{"formula": "Zr8NiPdGa2", "sg": "No. 89", "xc": "PBEsol", "remark": "without LO-TO splitting", "highest zone-center phonon [cm⁻¹]": 237}
{"formula": "RbIrF6", "sg": "No. 166", "xc": "SevenNet-0 (machine-learned potential)", "remark": "without LO-TO splitting", "highest zone-center phonon [cm⁻¹]": 598}
{"formula": "AlSnO3", "sg": "P-31m", "xc": "SevenNet-0 (machine-learned potential)", "remark": "without LO-TO splitting", "highest zone-center phonon [cm⁻¹]": 699}
{"formula": "Ba2AuN", "sg": "No. 166", "xc": "PBEsol", "remark": "without LO-TO splitting", "highest zone-center phonon [cm⁻¹]": 336}